Simulation summary

| formula | space group | case | theory | remark | result |
|---|---|---|---|---|---|
| β-SiC | - | Cl dopant on a C site (ClC), charge +1 | DFT-PBEsol | from a small supercell, whose images affect the defect strongly | on-site IFC of Cl (isotropic) 9.0 eV/Å² |
| cubic GaAs | - | Cl dopant on an As site (ClAs), neutral, Cl relaxed off the site | DFT-r2SCAN | rough, as an atom is too loosely held to be harmonic | smallest eigenvalue of the on-site force-constant matrix of Cl 1.0 eV/Å²; middle eigenvalue of the on-site force-constant matrix of Cl 3.9 eV/Å²; on-site force constant of Cl along the stiffest direction 5.9 eV/Å² |
| c-BAs | - | Cl dopant on an As site (ClAs), neutral, 2 unpaired electrons | DFT-PBEsol | from a small supercell, whose images affect the defect strongly | smallest eigenvalue of the on-site force-constant matrix of Cl 2.4 eV/Å²; middle eigenvalue of the on-site force-constant matrix of Cl 7.5 eV/Å²; on-site force constant of Cl along the stiffest direction 9.6 eV/Å² |
| zinc-blende BP | F-43m | Cl on P's site, charge +2 | DFT-PBEsol | from a small supercell, whose images affect the defect strongly | on-site IFC of Cl (isotropic) 6.0 eV/Å² |
| wurtzite AlN | P63mc | Cl on N's site, charge +2 | DFT-HSE06 | - | smallest eigenvalue of the on-site force-constant matrix of Cl 9.8 eV/Å²; middle eigenvalue of the on-site force-constant matrix of Cl 11.6 eV/Å²; on-site force constant of Cl along the stiffest direction 11.6 eV/Å² |